Computed values

r²SCAN ΔSCF predicts that a hydroxyl's O at interstitial H (charge -1; with two electrons trapped on metals) in amorphous InGaZnO4 of low density (4.75 g/cm³) (remark: a learned potential made the glass; without the cell's charged background, about 0.2 eV higher per unit of positive charge; some sites may ionize in a larger cell; some sites include a lasting rearrangement of the glass; most sites are probably less stable than at charge +1) has a mean O 1s binding energy of 32 sites minus that of all O atoms in the defect-free film of 1.08 eV, an O 1s core-level binding energy shift relative to the O average in the defect-free film (minimum over 32 sites) of -0.10 eV, an Eb(O 1s, highest of 32 sites) − Eb(O 1s, defect-free film mean) of 2.08 eV, a site-averaged oxygen 1s core-electron binding energy shift (ΔCEBE) for the 4 sites bonded to 2 indium and 1 zinc atoms, relative to the oxygen mean in the defect-free film of 1.28 eV, a site-averaged oxygen 1s core-electron binding energy shift (ΔCEBE) for the 6 sites bonded to 1 indium and 1 gallium atoms, relative to the oxygen mean in the defect-free film of 0.84 eV and an O 1s core-level shift (CLS) averaged over the 5 sites with 1 In, 1 Ga and 1 Zn as bonded neighbours, referenced to the mean O binding energy in the defect-free film of 1.44 eV. HSE06 ΔSCF gives an O atom (bonded to 2 Si at 1.65 to 1.66 Å with an angle of 148°; 3.7 Å from the defect's centre; 0.2 Å into the Si0.75Ge0.25 from the interface) at interstitial H (charge -1; 3.4 Å into the Si0.75Ge0.25 from the interface) in a stack of SiO2/Si0.75Ge0.25(001) stack with the Si0.75Ge0.25 coherently strained to silicon (remark: atoms' shifts narrowly missed their lab check; one small model of the interface; the alloy is an ordered stand-in) an O 1s core-level shift (CLS) referenced to the same atom in the defect-free cell of -0.36 eV. PBEsol ΔSCF on r²SCAN geometries predicts that a vacancy of O next to interstitial H in monoclinic HfO2 in P21/c (charge -1, on the O site with 4 Hf at 2.14 to 2.25 Å, atom: O with 4 Hf at 2.09 to 2.28 Å, 2.2 Å from the defect) (remark: such values missed their lab check) has an O 1s XPS chemical shift vs. the equivalent site in the defect-free crystal of -0.48 eV and an O 1s binding energy minus its site-averaged value in the defect-free lattice of -0.25 eV. LAK ΔSCF on r²SCAN geometries predicts that an O atom (neighbours Ga at 1.83 Å (which has 4 O), Ga at 2.01 Å (5 O), In at 2.24 Å (5 O); 3.27 Å from the defect) at an O vacancy (charge 0; the missing O was bonded to 2 In and 2 Ga; nearest metals In at 2.0 Å, In at 2.0 Å, Ga at 2.1 Å, Ga at 2.5 Å and Ga at 3.1 Å) in amorphous In-Ga oxide (In:Ga = 1:5) (remark: not checked against measurements; a learned potential made the glass) has an O 1s chemical shift in binding energy, referenced to the average of all O sites in the defect-free film of -0.62 eV. LAK ΔSCF on r²SCAN geometries gives an O atom (neighbours Zn at 2.02 Å (which has 4 O), In at 2.08 Å (5 O), In at 2.12 Å (5 O), In at 2.32 Å (6 O); 2.94 Å from the defect) at an O vacancy holding one H (charge +1; as H on metal; the missing O was bonded to 4 In; nearest metals In at 2.1 Å, In at 2.2 Å, In at 2.8 Å, Zn at 3.2 Å and In at 3.2 Å) in amorphous indium zinc oxide with an atomic In:Zn ratio of 1:1 (remark: not checked against measurements; a learned potential made the glass; includes a lasting rearrangement of the glass; without the cell's charged background, about 0.2 eV higher per unit of positive charge) an O 1s chemical shift in binding energy, referenced to the average of all O sites in the defect-free film of 0.19 eV. LAK ΔSCF on r²SCAN geometries predicts that an O atom (bonded to 4 Hf at 2.09 to 2.26 Å; 3.6 Å into the amorphous HfO2 from the electrode's outer plane) in a stack of amorphous HfO2 layer between (110)-oriented tungsten electrodes with an additional 6.2 oxygen atoms per square nanometre (remark: atoms' shifts narrowly missed their lab check; one small model of the interface; the stack has a lower, rebuilt form; the shift's zero is unsure by a few tenths of an eV) has an O 1s core-level shift with respect to the mean binding energy in a-HfO2 3–5.5 Å from the metal of -0.07 eV. PBEsol ΔSCF on HSE06+D3(BJ) geometries predicts that an O atom (bonded to 2 Hf at 1.94 to 1.98 Å with an angle of 109°; 3.0 Å from the defect's centre; 1.2 Å into the amorphous HfO2 from the interface) at an O dangling bond (backed by one Hf) with F in place of the O (charge 0; 1.3 Å into the amorphous HfO2 from the interface) in a stack of HfO2 (amorphous) on WSe2 (monolayer) (remark: atoms' shifts narrowly missed their lab check; one small model of the interface) has an O 1s binding energy shift relative to the average inside the defect-free amorphous HfO2 of -0.81 eV, an O 1s initial-state shift with respect to the average binding energy in the interior of the amorphous HfO2 without the defect of -0.73 eV and an O 1s CLS, screening part (ref. mean line inside defect-free a-HfO2) of -0.08 eV. r²SCAN ΔSCF on HSE06 geometries predicts that an O atom (bonded to 2 Si at 1.57 to 1.81 Å with an angle of 158°; 2.2 Å from the defect's centre; 2.1 Å into the amorphous SiO2 from the interface) at interstitial H (charge -1; 3.8 Å into the amorphous SiO2 from the interface) in a stack of SiO2 on Si(001) (model 2) (remark: atoms' shifts narrowly missed their lab check; one small model of the interface) has an O 1s binding energy shift relative to the average inside the defect-free amorphous SiO2 of -2.57 eV. r²SCAN ΔSCF predicts that F on O's site next to Ga on Sn's site in rutile SnO2 in P42/mnm (charge 0, atom: O with 1 Ga at 2.00 Å and 2 Sn at 2.05 to 2.06 Å, 2.0 Å from the defect) (remark: such values missed their lab check) has an O 1s core-level shift (CLS) referenced to the ideal bulk crystal of -0.40 eV, an initial-state O 1s binding-energy shift with respect to the pristine crystal of -0.36 eV and a screening contribution to the O 1s binding-energy shift with respect to the pristine crystal of -0.04 eV. r²SCAN ΔSCF predicts that an O atom (of a hydroxyl; neighbours Ga at 1.94 Å (which has 5 O), In at 2.26 Å (7 O); H at 0.975 Å; 0.97 Å from the defect) at interstitial H (charge -1; as a hydroxyl; nearest metals Ga at 2.4 Å, In at 2.6 Å, Zn at 2.7 Å, In at 2.7 Å and In at 2.9 Å) in amorphous In-Ga-Zn oxide (In:Ga:Zn = 3:1:2) (remark: a learned potential made the glass; metals trap two of the electrons, and in HSE06 such forms are almost never as stable as charge +1; includes a lasting rearrangement of the glass; without the cell's charged background, about 0.2 eV higher per unit of positive charge) has an O 1s chemical shift in binding energy, referenced to the average of all O sites in the defect-free film of 1.42 eV. r²SCAN ΔSCF on HSE06 geometries predicts that an O atom (bonded to 2 Ga at 1.79 to 2.01 Å and 1 In at 2.14 Å; 3.7 Å from the defect's centre; 2.4 Å into the amorphous InGa3Zn2O8 from the interface) at an O vacancy (charge 0; 4.1 Å into the amorphous InGa3Zn2O8 from the interface) in a stack of amorphous HfO2 on amorphous InGa3Zn2O8 (remark: atoms' shifts narrowly missed their lab check; one small model of the interface; includes a wider rearrangement of the stack) has an O 1s binding energy shift relative to the average inside the defect-free amorphous InGa3Zn2O8 of -0.87 eV. PBEsol ΔSCF on r²SCAN geometries gives a defect pair of a substitutional Li impurity at the Zn site and a vacant O site in wurtzite ZnO (charge +1, atom: O with 1 Li at 1.87 Å and 3 Zn at 1.93 to 1.95 Å, 1.9 Å from the defect) (remark: such values missed their lab check) an O 1s core-level shift (CLS) referenced to the ideal bulk crystal of -0.17 eV. PBEsol ΔSCF on r²SCAN+rVV10 geometries gives an O atom (in C6H20HfN3O3Zr; bonded to Hf and Zr) of the adsorbed product of the step Hf-O-H* + Zr(NMe2)4 → Hf-O-Zr(NMe2)3* + HNMe2 (earlier: HfCl4 binds at O-H and loses Cl as HCl, then H2O replaces the grafted group's Cl with OH, releasing HCl (three times)) on low-cristobalite SiO2 (101) facet terminated by single silanols at 4.9/nm² (surface coverage 0.61 nm⁻²) (remark: not checked against measurements; the product may have lower forms) an O 1s CLS relative to O coordinated to 2 H in an isolated H2O molecule of -4.29 eV. HSE06 ΔSCF on r²SCAN geometries gives an O atom (neighbours Ga at 1.86 Å (which has 4 O), Zn at 2.07 Å (4 O), Zn at 2.09 Å (4 O), In at 2.19 Å (5 O); 2.15 Å from the defect) at an O vacancy (charge 0; the missing O was bonded to 1 In, 1 Ga and 1 Zn; nearest metals In at 1.9 Å, Zn at 2.0 Å, Ga at 2.0 Å, Zn at 3.2 Å and Zn at 3.3 Å) in amorphous In-Ga-Zn oxide (In:Ga:Zn = 1:1:4) (remark: not checked against measurements; a learned potential made the glass; it may ionize in a larger cell) an O 1s chemical shift in binding energy, referenced to the average of all O sites in the defect-free film of 0.45 eV. r²SCAN ΔSCF on HSE06 geometries predicts that an O atom (bonded to 2 Si at 1.64 Å with an angle of 147°; 1.6 Å from the defect's centre; at the Si0.75Ge0.25/SiO2 interface at the channel's lower face) at a Si dangling bond (backed by two Ge and one O) (charge 0; spin moment 1 μB; 0.4 Å into the Si0.75Ge0.25 from the Si0.75Ge0.25/SiO2 interface at the channel's lower face) in a stack of HfO2/SiO2 on strained Si0.75Ge0.25(001) lattice-matched in plane to Si (remark: atoms' shifts narrowly missed their lab check; one small model of the interface; the alloy is an ordered stand-in; the mean of any spin-split line) has an O 1s core-level shift (CLS) referenced to the same atom in the defect-free cell of -0.11 eV. LAK ΔSCF on r²SCAN geometries predicts that an O atom (neighbours Ga at 1.86 Å (which has 4 O), Ga at 1.89 Å (4 O), Zn at 1.96 Å (4 O); 3.16 Å from the defect) at an O vacancy (charge +2; the missing O was bonded to 2 Ga and 1 Zn; nearest metals Zn at 2.7 Å, Ga at 2.7 Å, Ga at 3.1 Å, Zn at 3.7 Å and Ga at 3.8 Å) in amorphous gallium zinc oxide with an atomic Ga:Zn ratio of 1:1 (remark: not checked against measurements; a learned potential made the glass; without the cell's charged background, about 0.2 eV higher per unit of positive charge) has an O 1s chemical shift in binding energy, referenced to the average of all O sites in the defect-free film of 0.71 eV. HSE06 ΔSCF on r²SCAN geometries gives a substitutional C impurity at the O site in monoclinic Ga2O3 (charge -2, on the O site with 4 Ga at 1.87 to 2.07 Å, atom: O with 4 Ga at 1.81 to 2.32 Å, 2.8 Å from the defect) (remark: such values missed their lab check) an O 1s XPS chemical shift vs. the equivalent site in the defect-free crystal of -1.47 eV and an O 1s binding energy minus its site-averaged value in the defect-free lattice of -1.37 eV. r²SCAN ΔSCF on r²SCAN+rVV10 geometries gives an O atom (in ClMoO2; bonded to Mo, and to Ir of the surface; one of 2 alike) of the adsorbed product of the step MoO2Cl2 → MoO2Cl* + Cl* on adsorbate-free Ir(111) (surface coverage 0.98 nm⁻²) (remark: not checked against measurements; the product may have lower forms) an O 1s BE shift (after adding the work function of the surface without adsorbates, reference: O attached to Mo in MoO2Cl2 vapor) of -2.76 eV, an initial-state part of BE(O 1s) + Φ(adsorbate-free surface) − BE(1s of Mo-bonded O in MoO2Cl2 gas) of 0.22 eV and an electronic relaxation part of the work-function-corrected oxygen 1s XPS shift vs. O attached to Mo in MoO2Cl2 vapour (Φ of the adsorbate-free surface added) of -2.98 eV. r²SCAN ΔSCF on HSE06 geometries gives an O atom (bonded to 2 Si at 1.63 to 1.65 Å with an angle of 146°; 0.3 Å into the amorphous SiO2 from the interface) in a stack of amorphous SiO2 on rutile SnO2(101) (remark: atoms' shifts narrowly missed their lab check; one small model of the interface; includes this model's interface dipole) a core-level O 1s binding-energy shift (relative to the mean line inside the rutile SnO2) of 1.37 eV. r²SCAN ΔSCF on HSE06 geometries predicts that an O atom (bonded to 1 H at 1.03 Å, 1 Si at 1.65 Å and 1 Ga at 1.94 Å; bonded to the added H; 1.8 Å into the amorphous SiO2 from the interface at the N face (000-1) of GaN) at interstitial H (charge +1; 2.4 Å into the amorphous SiO2 from the interface at the N face (000-1) of GaN) in a stack of SiO2 on polar-face GaN (remark: atoms' shifts narrowly missed their lab check; one small model of the interface) has an O 1s binding energy shift relative to the average inside the defect-free amorphous SiO2 of 1.70 eV. PBEsol ΔSCF on HSE06 geometries gives an O atom (bonded to 1 Si at 1.60 Å and 2 Hf at 2.21 to 2.35 Å; 0.2 Å into the amorphous Hf0.5Zr0.5O2 from the SiO2/Hf0.5Zr0.5O2 interface nearest the channel's upper face) in a stack of (001) silicon with Hf0.5Zr0.5O2 over an interlayer of SiO2 (remark: atoms' shifts narrowly missed their lab check; one small model of the interface; a final state kept from drawing electrons into an empty level; includes this model's interface dipole) a ΔEB(O 1s) relative to the average inside the amorphous SiO2 on the upper channel face of -0.89 eV, an initial-state O 1s CLS vs. the mean line inside a-SiO2 on the upper channel face of -0.25 eV and a core-hole relaxation part of the O 1s chemical shift with respect to the interior average of the amorphous SiO2 on the channel's upper surface of -0.64 eV. HSE06 ΔSCF on r²SCAN+rVV10 geometries gives an O atom (in C3H7O; bonded to C, and to Si of the surface) of reacted acetone (turned into C3H7O (with H from the slab, on Si)) on OH/H-terminated Si(100)-(2×1) (one of each per dimer, all OH on the same side of the dimer row) (surface coverage 0.85 nm⁻²) (remark: not checked against measurements; other products may be lower) a core-level O 1s binding-energy shift (relative to O bonded to C in gaseous acetone) of -2.01 eV. r²SCAN ΔSCF predicts that the O atom (of those within 4 Å) whose 1s level changes most at an O vacancy (charge +2) in a-In–Ga–Zn–O with cation ratio In:Ga:Zn = 2:1:1 (remark: not checked against measurements; a learned potential made the glass; without the cell's charged background, about 0.2 eV higher per unit of positive charge; some sites aren't minima in HSE06; some sites include a lasting rearrangement of the glass) has a mean O 1s binding energy of 26 sites minus that of all O atoms in the defect-free film of 0.34 eV, an O 1s core-level binding energy shift relative to the O average in the defect-free film (minimum over 26 sites) of -1.02 eV, an Eb(O 1s, highest of 26 sites) − Eb(O 1s, defect-free film mean) of 1.11 eV, a site-averaged oxygen 1s core-electron binding energy shift (ΔCEBE) for the 3 sites bonded to 2 indium and 1 gallium atoms, relative to the oxygen mean in the defect-free film of 0.31 eV, an O 1s core-level shift (CLS) averaged over the 3 sites with 2 In, 1 Ga and 1 Zn as bonded neighbours, referenced to the mean O binding energy in the defect-free film of 0.48 eV and a site-averaged oxygen 1s core-electron binding energy shift (ΔCEBE) for the 3 sites bonded to 2 indium and 2 zinc atoms, relative to the oxygen mean in the defect-free film of 0.33 eV. LAK ΔSCF on r²SCAN geometries predicts that an O atom (neighbours Ga at 1.87 Å (which has 4 O), Ga at 1.91 Å (4 O), In at 2.22 Å (6 O), In at 2.46 Å (6 O); 2.22 Å from the defect) at an O vacancy (charge +2; the missing O was bonded to 1 In and 2 Ga; nearest metals Ga at 2.0 Å, In at 2.1 Å, Ga at 2.3 Å, Zn at 2.7 Å and In at 3.4 Å) in a-In–Ga–Zn–O with cation ratio In:Ga:Zn = 3:1:1 (remark: not checked against measurements; a learned potential made the glass; without the cell's charged background, about 0.2 eV higher per unit of positive charge) has an O 1s chemical shift in binding energy, referenced to the average of all O sites in the defect-free film of 0.97 eV. HSE06 ΔSCF predicts that an O atom (bonded to 3 Al at 1.80 to 1.86 Å; 4.1 Å from the defect's centre; 2.8 Å into the amorphous Al2O3 from the interface) at interstitial H (charge -1; 0.1 Å into the amorphous HfO2 from the interface) in a stack of amorphous Al2O3 capped with amorphous HfO2 (remark: atoms' shifts narrowly missed their lab check; one small model of the interface; includes a wider rearrangement of the stack; the band offset between the layers probably has the wrong sign) has an O 1s binding energy shift relative to the average inside the defect-free amorphous HfO2 of 0.46 eV. PBEsol ΔSCF on r²SCAN geometries gives an O atom (bonded to 3 Al at 1.77 to 2.07 Å; 1.7 Å from the defect's centre; 3.1 Å into the amorphous Al2O3 from the electrode's outer plane) at an O vacancy (3.9 Å into the amorphous Al2O3 from the electrode's outer plane) in a stack of amorphous Al2O3 layer between (110)-oriented molybdenum electrodes with an additional 6.2 oxygen atoms per square nanometre (remark: atoms' shifts narrowly missed their lab check; one small model of the interface; the stack has a lower, rebuilt form; includes a wider rearrangement of the stack; the shift's zero is unsure by a few tenths of an eV) a ΔEB(O 1s) relative to the mean EB 3 to 5.5 Å from the metal in amorphous Al2O3 without the defect of -0.12 eV, an initial-state contribution to the O 1s core-level shift relative to the average line 3 to 5.5 Å from the metal in defect-free amorphous Al2O3 of 0.23 eV and a core-hole screening contribution to the O 1s binding energy shift, referenced to the average over sites 3–5.5 Å from the metal in defect-free a-Al2O3 of -0.35 eV. HSE06 ΔSCF on r²SCAN geometries predicts that an O atom (neighbours Zn at 2.06 Å (which has 3 O), Zn at 2.08 Å (4 O), Zn at 2.09 Å (5 O), In at 2.14 Å (5 O); 2.6 Å from the defect) at an O vacancy holding one H (charge +1; as H on metal; the missing O was bonded to 1 In and 3 Zn; nearest metals Zn at 2.0 Å, Zn at 2.0 Å, In at 2.4 Å, Zn at 2.4 Å and Zn at 3.2 Å) in amorphous indium zinc oxide with an atomic In:Zn ratio of 1:3 (remark: not checked against measurements; a learned potential made the glass; without the cell's charged background, about 0.2 eV higher per unit of positive charge) has an O 1s chemical shift in binding energy, referenced to the average of all O sites in the defect-free film of -0.42 eV. HSE06 ΔSCF on r²SCAN geometries gives an O atom (neighbours Ga at 1.83 Å (which has 4 O), In at 2.07 Å (5 O), In at 2.19 Å (6 O)) in a-In–Ga–Zn–O with cation ratio In:Ga:Zn = 5:1:6 (quenched, defect-free, sample ID 2) (remark: not checked against measurements; a learned potential made the glass) an O 1s chemical shift in binding energy, referenced to the average of all O sites in the defect-free film of -0.06 eV. LAK ΔSCF on r²SCAN geometries predicts that a random atom in amorphous In-Ga-Zn oxide (In:Ga:Zn = 1:2:1) (defect-free) (remark: not checked against measurements; a learned potential made the glass) has an O 1s core-level shift (CLS) averaged over the 3 sites with 1 In, 2 Ga and 1 Zn as bonded neighbours, referenced to the mean O binding energy in the defect-free film of 0.55 eV, an O 1s core-level shift (CLS) averaged over the 3 sites with 1 In, 1 Ga and 1 Zn as bonded neighbours, referenced to the mean O binding energy in the defect-free film of -0.18 eV, a mean Zn 2p binding energy of 8 sites minus that of all Zn atoms in the defect-free film of -0.06 eV, a Zn 2p core-level binding energy shift relative to the Zn average in the defect-free film (minimum over 8 sites) of -0.42 eV, an Eb(Zn 2p, highest of 8 sites) − Eb(Zn 2p, defect-free film mean) of 0.22 eV and a 1-sigma scatter of the zinc 2p core-electron binding energy shift (ΔCEBE) across 8 sites of 0.22 eV. r²SCAN ΔSCF gives a defect pair of a substitutional Si impurity at the In site and interstitial H in bixbyite In2O3 (charge +2, on the In site with 6 O at 2.13 to 2.23 Å, atom: O with 1 H at 0.98 Å, 3 In at 2.16 to 2.23 Å and 1 O at 2.53 Å, 1.0 Å from the defect) (remark: such values missed their lab check) an O 1s core-level shift (CLS) referenced to the ideal bulk crystal of 2.47 eV, an initial-state O 1s binding-energy shift with respect to the pristine crystal of 1.71 eV and a screening contribution to the O 1s binding-energy shift with respect to the pristine crystal of 0.76 eV. r²SCAN ΔSCF predicts that an O atom (neighbours Zn at 2.02 Å (which has 4 O), Zn at 2.04 Å (5 O), In at 2.09 Å (5 O), In at 2.25 Å (6 O); 3.93 Å from the defect) at interstitial H (charge -1; as H on metal; nearest metals In at 1.8 Å, Ga at 2.3 Å, Ga at 2.7 Å, Zn at 2.8 Å and Zn at 3.0 Å) in a-In–Ga–Zn–O with cation ratio In:Ga:Zn = 4:2:3 (remark: not checked against measurements; a learned potential made the glass; usually not the lowest form at this charge; without the cell's charged background, about 0.2 eV higher per unit of positive charge) has an O 1s chemical shift in binding energy, referenced to the average of all O sites in the defect-free film of -0.33 eV. r²SCAN ΔSCF gives an O atom (neighbours Ga at 1.82 Å (which has 4 O), In at 2.11 Å (6 O), In at 2.21 Å (4 O); 2.77 Å from the defect) at interstitial H (charge -1; as H on metal; nearest metals In at 1.7 Å, Zn at 2.8 Å, In at 3.1 Å, Ga at 3.2 Å and Ga at 3.2 Å) in a-In–Ga–Zn–O with cation ratio In:Ga:Zn = 3:2:1 (remark: not checked against measurements; a learned potential made the glass; usually not the lowest form at this charge; without the cell's charged background, about 0.2 eV higher per unit of positive charge) an O 1s chemical shift in binding energy, referenced to the average of all O sites in the defect-free film of -0.55 eV.